V3Cr3Pd2 (space group R32, No. 155) | DFT (r2SCAN) (remark: doubtful) | V3Pd–Cr3Pd mixing energy (Pm-3n endmembers as reference): -187.0 meV/atom | Poisson's ratio from the Hill-averaged bulk and shear moduli: 0.237 | polycrystalline longitudinal sound velocity: 5.632 km s⁻¹ | S-wave velocity of the polycrystalline material: 3.305 km s⁻¹ | Debye temperature from elastic wave velocities: 453.2 K